Within r²SCAN+rVV10, Li2IrCl6 (R-3) is found to have a μ_Ir of 0.52 μB and a μ_Cl of 0.05 μB.
Na2Si2S5 (Cmcm) was studied in DFT-HSE06, where its computed smallest direct gap equals 4.59 eV and its computed band gap in the presence of spin-orbit coupling equals 4.55 eV.
Cs2MgZnF6 (R-3m, No. 166) was studied in DFT-r2SCAN, where its per-atom electron population of the occupied Cs(5p) states equals 5.9, its mean energy of the filled cesium 5p states measured from the valence band edge equals -4.78 eV, its per-atom electron population of the occupied Zn(3d) states equals 10, its mean energy of the filled zinc 3d states measured from the valence band edge equals -2.99 eV, its per-atom electron population of the occupied F(2p) states equals 5.8 and its mean energy of the filled fluorine 2p states measured from the valence band edge equals -1.86 eV.
Within r²SCAN+rVV10, Y4Se3S2 (C2/m, No. 12) (remark: metallic, and in good metals electrons carry most of the heat) is found to have a B/G of 1.66, a longitudinal elastic wave velocity (v_l) of 4.81 km/s, a shear sound velocity of 2.78 km/s, a mean sound velocity v_m of 3.09 km/s, a Debye temperature θ_D of 313 K and a glass limit of κ_lat of 0.67 W m⁻¹ K⁻¹.
Within DFT-r2SCAN, Nb3PSe3 (P6_3/m, No. 176) is found to have a worst-axis ρ_0λ of 51.1 ×10⁻¹⁶ Ω m².
Within DFT-r2SCAN, Ca2Pd3Ga9 (C2/c, No. 15) is found to have a worst-axis ρ_0λ of 43.9 ×10⁻¹⁶ Ω m².
HfTa3C2 (P-3m1, No. 164) was studied in DFT-r2SCAN, where its unscreened Drude plasma frequency ħω_p equals 3.06 eV, its lowest bare plasma energy over all polarisations equals 2.84 eV, its lowest plasmon energy ħω_pl equals 21.39 eV, its solar absorptance of an opaque sample equals 49 %, its daylight transmission at 10 nm thickness equals 26 % and its hyperbolic window width equals 0.00 eV.
La4C2Se (R-3m, No. 166) was studied in r²SCAN+rVV10, where its R at λ = 450 nm equals 31 %, its R at λ = 550 nm equals 44 %, its R at λ = 633 nm equals 40 % and its R at λ = 650 nm equals 40 %.
Sn2SeS (Pmc2_1, No. 26) was studied in r²SCAN+rVV10, where its per-atom electron population of the occupied Sn(5s) states equals 1.8, its mean energy of the filled tin 5s states measured from the valence band edge equals -5.99 eV, its per-atom electron population of the occupied Sn(5p) states equals 1.8, its per-atom electron population of the occupied Se(4p) states equals 4.5, its mean energy of the filled selenium 4p states measured from the valence band edge equals -3.14 eV and its per-atom electron population of the occupied S(3p) states equals 4.6.
Ca6Co3RhO12 (P-1, No. 2) was studied in r²SCAN+U, where its ΔE_f equals -2.35 eV atom⁻¹.
PaZr4S8 (R-3m) was studied in DFT-r2SCAN, where its average QTAIM atomic volume of Pa equals 19.4 Å^3, its average QTAIM atomic volume of Zr equals 13.1 Å^3 and its average QTAIM atomic volume of S equals 27.2 Å^3.
YScZn3 (C2/m, No. 12) was studied in DFT-r2SCAN, where its Drude plasma frequency equals 2.73 eV, its v_F,rms equals 3.78 ×10⁵ m/s, its electrical resistivity times electron MFP equals 25.7 ×10⁻¹⁶ Ω m², its minimum unscreened plasma frequency equals 2.04 eV, its max. plasma freq. equals 3.29 eV and its ρ × λ (best axis) equals 17.5 ×10⁻¹⁶ Ω m².
Co3Ga2Ge2 (Immm, No. 71) was studied in DFT-r2SCAN, where its stiffness matrix element C11 equals 266 GPa, its stiffness matrix element C12 equals 74.1 GPa, its stiffness matrix element C13 equals 124 GPa, its stiffness matrix element C22 equals 252 GPa, its stiffness matrix element C23 equals 103 GPa and its stiffness matrix element C33 equals 258 GPa.
Within DFT-r2SCAN, Cr4InAlC2 (P-6m2, No. 187) is found to have a ΔE_f of -0.04 eV atom⁻¹.
Ti3Pd3Au2 (P4/mmm) was studied in DFT-r2SCAN, where its total magnetic moment per atom equals 0.00 Bohr magnetons per atom.
Zr3Rh5 (Cmmm) was studied in DFT-r2SCAN, where its worst-axis ρ_0λ equals 24.1 ×10⁻¹⁶ Ω m².